Q: What does DD-PBE0 on HSE06 geometries give for interstitial Ni in monoclinic HfO2 (space group P21/c) (charge +1, spin 1/2, about Ci symmetry, nucleus: Ni with 4 O at 1.98 to 1.99 Å and 2 Hf at 2.47 to 2.48 Å, part of the defect and with the most spin) (remark: transition-metal guests' couplings missed their lab check; much of the isotropic part may be the PAW potential's error; the orbital term is left out, and may be large)?
A: The ⁶¹Ni isotropic hyperfine coupling constant a_iso is 124 MHz.